compound  space group  method  a-axis resistivity at 300 K [μΩ·cm]  electrical resistivity along the c axis at 300 K [μΩ·cm]
tetragonal AuLaMg2Sn  I4mm, No. 107  PBEsol+SOC  26  79
tetragonal Fe4Zn5  I4/mmm, No. 139  DFT (PBEsol)  11  9.7